Crystal, Symmetry, System, Functional, Result
SnGa₂Ti₃, Immm, "(100) surface plane, slab: large", "BEEF-vdW, on RPBE's structures", adsorption energy of H by BEEF-vdW -0.19 eV; adsorption energy of N by BEEF-vdW -1.19 eV; adsorption energy of H less that of N by BEEF-vdW 1.00 eV
Bi₂O₂S, Pnnm, -, r²SCAN, formation energy -1.04 eV/atom
ZnBeTe2, Pna21, interstitial H, "r2SCAN, against HSE06's band edges", "defect's donor level, below the conduction-band bottom 1.94 eV; defect's acceptor level, above the valence-band top 0.84 eV; defect's deepest level, from the nearer band edge 0.84 eV; formation energy of interstitial H⁺ at the valence-band top 1.38 eV"
Li2Ba2AgAsTe2, P-3m1, -, a fit to the RPA's screening (on r2SCAN's bands), inverse range of the screening 1.15 Å⁻¹